Calculated properties

## bare Cu(111) versus amorphous HfO2 with 6.7 OH per nm², initial uptake of isopropoxodimethylaluminium with no inhibitor, precursor at 10 Pa
transition-state theory on optB88-vdW//r²SCAN+rVV10 (no better than guessing on published processes) results
remark: r2SCAN+rVV10 missed its lab check on sticking probabilities; first steps on ideal surfaces, not a film's selectivity; one patch of a glass that a learned potential made; the limits are for a further step that takes 1 s or no time; this approach missed its lab check on selectivity; uptake on Cu(111) may be too high; uptake on HfO2 may be too high
lower limit of log10 r_uptake(Cu(111)) − log10 r_uptake(HfO2) at 350 °C: -1.3
upper bound of log_10(r_Cu(111)/r_HfO2), r = uptake rate, at 350 °C: -0.2